Crystal, Space group, Case, Functional, Remark, Result
HfZrO4, Pc, "neutral Zr vacancy, 24-atom cell", PBEsol, "doubtful: the run may have ended in a false, metastable or unconverged electronic or spin state", theoretical widest band gap in the vicinity of the Fermi level 4.183 eV; theoretical HOMO-LUMO gap 0.000 eV
ZrPtS₂Se₂, "Pm, No. 6", "atomically thin sheet, N = 4 layers", PBE+D3(BJ), doubtful, ionisation energy 5.10 eV
MgInAlO₄, "Imma, No. 74", "neutral vacancy on the indium sublattice, periodic cell with 28 atoms", PBEsol, -, mean radial shift ⟨Δr⟩ of the defect's first neighbours (negative if inward) 0.088 Å; largest displacement of a host atom 0.123 Å
β-trisilicon tetranitride, -, "neutral nitrogen antisite on the silicon site, periodic cell with 28 atoms", PBE, -, mean radial shift ⟨Δr⟩ of the defect's first neighbours (negative if inward) -0.025 Å; largest displacement of a host atom 0.230 Å
Au3AgIn, P3m1, "neutral In-on-Au antisite (next to 3 Ag, 6 Au and 2 In), 30-atom cell, from the pure elements", PBE, doubtful: it includes the strain energy of another functional's geometry, ΔEf 0.42 eV
hafnium(IV) sulfide (HfS₂), "P6₃/mmc, No. 194", "atomically thin sheet, N = 4 layers", rev-vdW-DF2, -, average nearest-neighbor distance 2.563 Å; vertical height h between the lowest and highest atoms 21.71 Å; avg. interlayer spacing 6.192 Å
ZrHf₂TiO₈, "Pm, No. 6", -, PW91, doubtful: it includes the strain energy of another functional's geometry, alloy formation enthalpy from the Pm parent compounds ZrTi₃O₈ and ZrHf₃O₈ 5.891 meV atom⁻¹
TaMoSe₄, -, "arsenic replacing selenium (next to 1 Mo and 2 Ta) in a sheet, 1-in-24 replacement", optB88-vdW, -, average DOS within approximately ±0.4 eV of the Fermi level 0.518 states/eV per atom
t-barium tin tetrafluoride, -, "atomically thin sheet, 1L", PBE+D3, -, mh* (harmonic average over directions) 2.165 m_0
CdZnTe₂ (112̄0), "R3m, No. 160", 6.8 Å thick film, PBE, -, average nearest-neighbor distance 2.689 Å; geometric slab thickness excluding atomic radii 5.059 Å; shortest interatomic distance 2.623 Å
HfTa₂Ge₂Si₄ (001), "C222, No. 21", 13.4 Å thick film, WC, -, average DOS within approximately ±0.2 eV of the Fermi level 0.474 states/eV per atom
YAl2N3, Cmc21, "Zn substituting for Al, 25% Zn", PBEsol, -, lattice parameter a 10.27 Å; lattice parameter b 5.813 Å; lattice parameter c 5.076 Å; avg. dopant–NN distance (4 neighbors) 2.022 Å; relative change in mean atomic volume 2.188 %